DFT results

With r2SCAN+rVV10, we obtain for ZrSiTe (space group P4/nmm) a plasma frequency of 3.42 eV, a rms Fermi velocity of 7.03 ×10⁵ m/s, a resistivity times mean free path of 31.2 ×10⁻¹⁶ Ω m², a lowest plasma frequency of 1.37 eV, a highest plasma frequency of 4.07 eV and a resistivity times mean free path along best axis of 22.6 ×10⁻¹⁶ Ω m².
Calculations on hexagonal Sc6OsTe2 (space group P-62m, no. 189) with r²SCAN yield a plasma frequency of 1.75 eV, a rms Fermi velocity of 1.81 ×10⁵ m/s, a resistivity times mean free path of 32.3 ×10⁻¹⁶ Ω m², a lowest plasma frequency of 1.57 eV, a highest plasma frequency of 2.08 eV and a resistivity times mean free path along best axis of 23.9 ×10⁻¹⁶ Ω m².
With r²SCAN, we obtain for monoclinic CoSn6Sb (space group C2/m, no. 12) a plasma frequency of 2.43 eV, a rms Fermi velocity of 4.30 ×10⁵ m/s, a resistivity times mean free path of 39.6 ×10⁻¹⁶ Ω m², a lowest plasma frequency of 2.19 eV, a highest plasma frequency of 2.71 eV and a resistivity times mean free path along best axis of 31.8 ×10⁻¹⁶ Ω m².
Calculations on orthorhombic YFeSi (space group Pnma, no. 62) with r²SCAN yield a plasma frequency of 1.51 eV, a rms Fermi velocity of 2.00 ×10⁵ m/s, a resistivity times mean free path of 46.0 ×10⁻¹⁶ Ω m², a lowest plasma frequency of 1.14 eV, a highest plasma frequency of 1.96 eV and a resistivity times mean free path along best axis of 29.8 ×10⁻¹⁶ Ω m².
Calculations on orthorhombic MgPd6Ag5 (space group Cmmm, no. 65) with r²SCAN yield a plasma frequency of 5.98 eV, a rms Fermi velocity of 7.57 ×10⁵ m/s, a resistivity times mean free path of 11.6 ×10⁻¹⁶ Ω m², a lowest plasma frequency of 5.58 eV, a highest plasma frequency of 6.18 eV and a resistivity times mean free path along best axis of 10.4 ×10⁻¹⁶ Ω m².
Calculations on monoclinic Sr4MgRh (space group C2/c, no. 15) with r²SCAN yield a plasma frequency of 2.48 eV, a rms Fermi velocity of 3.52 ×10⁵ m/s, a resistivity times mean free path of 29.8 ×10⁻¹⁶ Ω m², a lowest plasma frequency of 2.23 eV, a highest plasma frequency of 2.70 eV and a resistivity times mean free path along best axis of 25.4 ×10⁻¹⁶ Ω m².
With r²SCAN, we obtain for tetragonal YCu9Si2 (space group I4_1/amd, no. 141) a plasma frequency of 3.89 eV, a rms Fermi velocity of 3.73 ×10⁵ m/s, a resistivity times mean free path of 13.7 ×10⁻¹⁶ Ω m², a lowest plasma frequency of 3.80 eV, a highest plasma frequency of 3.93 eV and a resistivity times mean free path along best axis of 13.7 ×10⁻¹⁶ Ω m².
With r²SCAN, we obtain for orthorhombic Cu3Au3Al2 (space group Pmmm, no. 47) a plasma frequency of 7.79 eV, a rms Fermi velocity of 11.2 ×10⁵ m/s, a resistivity times mean free path of 9.31 ×10⁻¹⁶ Ω m², a lowest plasma frequency of 7.57 eV, a highest plasma frequency of 8.04 eV and a resistivity times mean free path along best axis of 8.83 ×10⁻¹⁶ Ω m².
Calculations on monoclinic CaCuZn11 (space group C2/m, no. 12) with r²SCAN yield a plasma frequency of 6.12 eV, a rms Fermi velocity of 7.81 ×10⁵ m/s, a resistivity times mean free path of 11.1 ×10⁻¹⁶ Ω m², a lowest plasma frequency of 5.67 eV, a highest plasma frequency of 6.91 eV and a resistivity times mean free path along best axis of 9.75 ×10⁻¹⁶ Ω m².
With r²SCAN, we obtain for orthorhombic Fe7Al3H2 (space group Cmmm, no. 65) a plasma frequency of 4.36 eV, a rms Fermi velocity of 4.10 ×10⁵ m/s, a resistivity times mean free path of 13.4 ×10⁻¹⁶ Ω m², a lowest plasma frequency of 4.00 eV, a highest plasma frequency of 4.57 eV and a resistivity times mean free path along best axis of 12.3 ×10⁻¹⁶ Ω m².
With r²SCAN, we obtain for TiRh3Zn2 (space group P4/mmm) a plasma frequency of 3.96 eV, a rms Fermi velocity of 4.95 ×10⁵ m/s, a resistivity times mean free path of 16.8 ×10⁻¹⁶ Ω m², a lowest plasma frequency of 3.87 eV, a highest plasma frequency of 4.13 eV and a resistivity times mean free path along best axis of 15.6 ×10⁻¹⁶ Ω m².
Calculations on YbRe2 (space group P63/mmc) with r²SCAN yield a plasma frequency of 3.72 eV, a rms Fermi velocity of 2.95 ×10⁵ m/s, a resistivity times mean free path of 12.2 ×10⁻¹⁶ Ω m², a lowest plasma frequency of 3.65 eV, a highest plasma frequency of 3.86 eV and a resistivity times mean free path along best axis of 9.73 ×10⁻¹⁶ Ω m².
Calculations on NiPTe (space group Pmn21) with r²SCAN yield a plasma frequency of 4.51 eV, a rms Fermi velocity of 5.13 ×10⁵ m/s, a resistivity times mean free path of 13.1 ×10⁻¹⁶ Ω m², a lowest plasma frequency of 4.22 eV, a highest plasma frequency of 4.68 eV and a resistivity times mean free path along best axis of 12.4 ×10⁻¹⁶ Ω m².
Calculations on monoclinic Ba8PtN2 (space group C2/m, no. 12) with r2SCAN+rVV10 yield a plasma frequency of 1.23 eV, a rms Fermi velocity of 2.55 ×10⁵ m/s, a resistivity times mean free path of 91.7 ×10⁻¹⁶ Ω m², a lowest plasma frequency of 0.94 eV, a highest plasma frequency of 1.57 eV and a resistivity times mean free path along best axis of 61.3 ×10⁻¹⁶ Ω m².
With r²SCAN, we obtain for tetragonal GdCdSn2 (space group P4/mmm, no. 123) a plasma frequency of 5.61 eV, a rms Fermi velocity of 8.81 ×10⁵ m/s, a resistivity times mean free path of 14.6 ×10⁻¹⁶ Ω m², a lowest plasma frequency of 5.10 eV, a highest plasma frequency of 5.85 eV and a resistivity times mean free path along best axis of 13.8 ×10⁻¹⁶ Ω m².
Calculations on TlCu2Te2 (space group I4/mmm) with r²SCAN yield a plasma frequency of 3.36 eV, a rms Fermi velocity of 5.75 ×10⁵ m/s, a resistivity times mean free path of 25.5 ×10⁻¹⁶ Ω m², a lowest plasma frequency of 1.74 eV, a highest plasma frequency of 3.93 eV and a resistivity times mean free path along best axis of 18.6 ×10⁻¹⁶ Ω m².
Calculations on tetragonal NiPd4 (space group I4/mmm, no. 139) with r²SCAN yield a plasma frequency of 6.17 eV, a rms Fermi velocity of 4.77 ×10⁵ m/s, a resistivity times mean free path of 7.68 ×10⁻¹⁶ Ω m², a lowest plasma frequency of 5.42 eV, a highest plasma frequency of 6.51 eV and a resistivity times mean free path along best axis of 6.63 ×10⁻¹⁶ Ω m².
With r²SCAN, we obtain for rhombohedral ScHf2Zn9 (space group R-3m, no. 166) a plasma frequency of 4.25 eV, a rms Fermi velocity of 4.82 ×10⁵ m/s, a resistivity times mean free path of 14.3 ×10⁻¹⁶ Ω m², a lowest plasma frequency of 4.09 eV, a highest plasma frequency of 4.33 eV and a resistivity times mean free path along best axis of 13.7 ×10⁻¹⁶ Ω m².
Calculations on hexagonal Ni2Pt3Ga3 (space group P6_3/mcm, no. 193) with r²SCAN yield a plasma frequency of 3.82 eV, a rms Fermi velocity of 4.46 ×10⁵ m/s, a resistivity times mean free path of 16.0 ×10⁻¹⁶ Ω m², a lowest plasma frequency of 3.53 eV, a highest plasma frequency of 4.34 eV and a resistivity times mean free path along best axis of 12.9 ×10⁻¹⁶ Ω m².
Calculations on Y11Pt4Al9 (space group Cmmm) with r²SCAN yield a plasma frequency of 2.74 eV, a rms Fermi velocity of 3.74 ×10⁵ m/s, a resistivity times mean free path of 27.2 ×10⁻¹⁶ Ω m², a lowest plasma frequency of 1.70 eV, a highest plasma frequency of 3.97 eV and a resistivity times mean free path along best axis of 13.7 ×10⁻¹⁶ Ω m².
With r²SCAN, we obtain for tetragonal YCoAl5 (space group P4/mmm, no. 123) a plasma frequency of 4.47 eV, a rms Fermi velocity of 7.13 ×10⁵ m/s, a resistivity times mean free path of 18.0 ×10⁻¹⁶ Ω m², a lowest plasma frequency of 2.90 eV, a highest plasma frequency of 5.08 eV and a resistivity times mean free path along best axis of 14.1 ×10⁻¹⁶ Ω m².
Calculations on rhombohedral CaRhIr2Ga4 (space group R-3m, no. 166) with r²SCAN yield a plasma frequency of 3.41 eV, a rms Fermi velocity of 4.17 ×10⁵ m/s, a resistivity times mean free path of 23.7 ×10⁻¹⁶ Ω m², a lowest plasma frequency of 1.71 eV, a highest plasma frequency of 4.00 eV and a resistivity times mean free path along best axis of 19.1 ×10⁻¹⁶ Ω m².
With r²SCAN, we obtain for orthorhombic Ti4AuC2 (space group Cmcm, no. 63) a plasma frequency of 3.05 eV, a rms Fermi velocity of 3.07 ×10⁵ m/s, a resistivity times mean free path of 17.9 ×10⁻¹⁶ Ω m², a lowest plasma frequency of 1.94 eV, a highest plasma frequency of 4.22 eV and a resistivity times mean free path along best axis of 9.88 ×10⁻¹⁶ Ω m².
With r²SCAN, we obtain for hexagonal LaRh6Si4 (space group P-6m2, no. 187) a plasma frequency of 3.43 eV, a rms Fermi velocity of 4.64 ×10⁵ m/s, a resistivity times mean free path of 20.4 ×10⁻¹⁶ Ω m², a lowest plasma frequency of 3.25 eV, a highest plasma frequency of 3.78 eV and a resistivity times mean free path along best axis of 17.6 ×10⁻¹⁶ Ω m².